formula	case	theory	remark	initial-state oxygen 1s core-electron binding energy minus its mean value in the film without defects [eV]	defect-induced initial-state shift in the O 1s binding energy of the same atom [eV]
InGaZnO4 in the amorphous phase	O atom (bonded to 1 In, 1 Ga and 2 Zn; to 1 In, 1 Ga and 1 Zn without the defect; 2.56 Å from the defect) at an O vacancy (charge +2; the missing O was bonded to 1 In and 3 Zn; nearest metals Zn at 2.0 Å, Zn at 2.1 Å, In at 2.3 Å, Zn at 2.6 Å and In at 3.2 Å)	r²SCAN	not checked against measurements; a learned potential made the glass; without the cell's charged background, about 0.2 eV higher per unit of positive charge; with the core hole its sign may differ	0.85	0.93